{"compound": "MgLaAu4Zn2(10-10) slab", "space_group": "R-3m", "system": "d_slab = 3.9 Å", "method": "HSE06", "calculated band gap [eV]": 0.00}
{"compound": "LaYSbO2", "space_group": "I4mm", "method": "r2SCAN", "energy of formation [eV/atom]": -2.95}
{"compound": "Ti3AlC", "space_group": "R-3m", "system": "Nb atom occupying an Al lattice site, 1 in every 7 substituted", "method": "PBEsol", "substitution energy [eV]": 1.95}
{"compound": "LaNiAu2(001) slab", "space_group": "Cmcm", "system": "d_slab = 7.5 Å", "method": "HSE06", "calculated band gap [eV]": 0.00}
{"compound": "Pb4SnSe5(100) slab", "space_group": "Immm", "system": "d_slab = 8.6 Å", "method": "r2SCAN", "ionization energy [eV]": 4.62}
{"compound": "Ca2ZnGa7", "space_group": "P-4m2", "system": "neutral Ga antisite on the Ca site, 30-site supercell", "method": "LDA", "density of states within about 0.4 eV of the Fermi level [states/eV per atom]": 0.273}
{"compound": "RhNi", "space_group": "I41/amd", "method": "r2SCAN+SOC", "density of states within about 0.4 eV of the Fermi level [states/eV per atom]": 1.558}
{"compound": "GdIrIn", "space_group": "P31m", "system": "Co atom occupying an Ir lattice site (next to 6 Gd and 3 In), 1 in every 9 substituted", "method": "PBEsol", "substitution energy [eV]": 1.26}
{"compound": "CsNaC2", "space_group": "Pbcm", "system": "Si atom occupying a C lattice site (5-fold site), 1 in every 16 substituted", "method": "r2SCAN+D3(BJ)", "substitution energy [eV]": 1.56}
{"compound": "Ca4N2BrI", "space_group": "R-3m", "system": "(11-20) surface, 7.4 Å film", "method": "HSE06", "calculated smallest direct gap [eV]": 2.030}
{"compound": "Ga3AlP4", "space_group": "C2221", "system": "Zn atom occupying a Ga lattice site (site 1 of 2), 1 in every 12 substituted", "method": "r2SCAN+rVV10", "calculated widest gap near the Fermi level [eV]": 1.796, "calculated gap between filled and empty levels [eV]": 0.000}
{"compound": "AuAl7", "space_group": "Fm-3m", "system": "Zn atom occupying an Al lattice site (next to 12 Al), 1 in every 56 substituted", "method": "r2SCAN", "remark": "doubtful", "density of states within about 0.4 eV of the Fermi level [states/eV per atom]": 0.348}